SevenNet-0 (machine-learned potential) predicts that CdBe7S5Se3 (P3m1) (biaxially strained by +1% in the (0001) plane) has an E_strain of 1.423 meV per atom and a mean biaxial stress (tension positive) of 1.335 GPa.
PBEsol predicts that ScInN2 (R3m) ((0001) in-plane biaxial strain of -1.5%, no out-of-plane cell relaxation) has an E_strain of 7.722 meV per atom and a mean biaxial stress (tension positive) of -5.478 GPa.
r2SCAN+D3(BJ) predicts that MgBi2Te4 (R-3m) (+3.6% shear strain between [0001] and [1-100]) has an E_strain of 2.800 meV per atom and a shear stress of 0.792 GPa.
PBEsol predicts that Sc3InN4 (I4/mmm) (ε = +2% along [001], all other strain components zero) has an E_strain of 4.568 meV per atom and a uniaxial tensile stress (negative in compression) of 6.396 GPa.
PBEsol predicts that Ba3MoO6 (C2/m) (+1.5% biaxial strain in the (001) plane, other dimensions held) has an E_strain of 4.591 meV per atom and a mean biaxial stress (tension positive) of 2.886 GPa.
PET-MAD-S 1.6 (machine-learned potential) predicts that NiAs-type scandium monotelluride (-1.5% [11-20] uniaxial strain) has an E_strain of 1.047 meV per atom and a uniaxial tensile stress (negative in compression) of -0.878 GPa.
r²SCAN gives zinc-blende beryllium sulfide (F-43m) (biaxially strained by -1% in the (111) plane) an E_strain of 2.281 meV per atom and a mean biaxial stress (tension positive) of -2.462 GPa.
SevenNet-l3i5 (machine-learned potential) gives BaSn2O3 (C2/c) (+2.25% [001]/[010] shear strain) an E_strain of -0.438 meV per atom and a shear stress of 0.190 GPa.